Simulation summary

Formula; Space group; Theory; Result
MgPtAl₂O₆; R3; r²SCAN; mean atomic volume 9.5 Å3/atom
NaHf₂N₃; I4/mmm; r²SCAN; "density ρ 7.84 g/cc; atomization energy per atom 6.27 eV/atom"